Computed values

Task: estimate the DFT (r2SCAN) result for MnMoWTi in F-43m.
Answer: net magnetization 0.18 μB per atom

Task: estimate the DFT (r2SCAN) result for FeLaAs2 in Pmma.
Answer: net magnetization 0.00 μB per atom

Q: What does r2SCAN+U give for PuCe6O12 in R-3?
A: The net magnetization is 0.42 μB per atom.

Q: What does r2SCAN+U give for UK2Si6O15 in C2/c?
A: The net magnetization is 0.08 μB per atom.

Task: estimate the DFT (r2SCAN) result for BiRhGeO6 in P-31c.
Answer: net magnetization 0.00 μB per atom

Q: What does DFT (r2SCAN) give for FeTi3Te6 in R-3?
A: The net magnetization is 0.20 μB per atom.

Q: What does r2SCAN+U give for NaCoAsCl6 in P312?
A: The net magnetization is 0.00 μB per atom.

Q: What does DFT (r2SCAN) give for Ti4FeCo in Cmmm?
A: The net magnetization is 0.21 μB per atom.

Q: What does r2SCAN+U give for LiMn2O10S2 in P1?
A: The net magnetization is 0.00 μB per atom.

Task: estimate the r2SCAN+U+rVV10 result for CeMnI6 in P-31m.
Answer: net magnetization 0.62 μB per atom

Task: estimate the DFT (r2SCAN) result for Ag4Ir6O19 in Imm2.
Answer: net magnetization 0.00 μB per atom

Q: What does DFT (r2SCAN) give for Pt6Pd5Rh in Immm?
A: The net magnetization is 0.44 μB per atom.

Task: estimate the r2SCAN+rVV10 result for Cs2RuCl5F in I4mm.
Answer: net magnetization 0.00 μB per atom

Q: What does DFT (r2SCAN) give for Al2IrNiFe2Mn2 in P-4m2?
A: The net magnetization is 0.00 μB per atom.

Task: estimate the r2SCAN+rVV10 result for C24H26N4Ni2O16 in P-1.
Answer: net magnetization 0.00 μB per atom

Task: estimate the r2SCAN+rVV10 result for TiPu3K4Se8 in R-3m.
Answer: net magnetization 1.00 μB per atom

Q: What does DFT (r2SCAN) give for Ni15Fe4Ge in P4/mmm?
A: The net magnetization is 1.11 μB per atom.

Task: estimate the DFT (r2SCAN) result for Ni3ScGe2 in P6/mmm.
Answer: net magnetization 0.15 μB per atom

Q: What does DFT (r2SCAN) give for Ni5Co5Y2 in Pmmm?
A: The net magnetization is 0.85 μB per atom.

Task: estimate the DFT (r2SCAN) result for VCrGa in C2/m.
Answer: net magnetization 0.00 μB per atom

Task: estimate the DFT (r2SCAN) result for Tl2Cu3(SeO3)6 in P-1.
Answer: net magnetization 0.00 μB per atom

Q: What does DFT (r2SCAN) give for Ru3CrNb4 in P4/mmm?
A: The net magnetization is 0.07 μB per atom.

Task: estimate the r2SCAN+U result for Mn5FeP6O24 in P1.
Answer: net magnetization 0.03 μB per atom

Task: estimate the DFT (r2SCAN) result for Ir8Cr in I4/mmm.
Answer: net magnetization 0.05 μB per atom

Task: estimate the DFT (r2SCAN) result for Cr2MnNa3S6 in C2/m.
Answer: net magnetization 0.83 μB per atom

Q: What does DFT (r2SCAN) give for Zn2Co7La3 in R-3m?
A: The net magnetization is 0.00 μB per atom.

Q: What does DFT (r2SCAN) give for Zn2NiLa5 in Pbam?
A: The net magnetization is 0.00 μB per atom.

Q: What does DFT (r2SCAN) give for MnCuNaSe2S in Cmcm?
A: The net magnetization is 0.52 μB per atom.

Q: What does DFT (r2SCAN) give for ZnMnAlS4 in Imma?
A: The net magnetization is 0.57 μB per atom.

Task: estimate the r2SCAN+rVV10 result for TaFeTe2 in Cm.
Answer: net magnetization 0.00 μB per atom

Task: estimate the r2SCAN+rVV10 result for NbCrSe5 in P2_1/m.
Answer: net magnetization 0.41 μB per atom

Task: estimate the DFT (r2SCAN) result for CuPt2Ni8 in C2/m.
Answer: net magnetization 0.59 μB per atom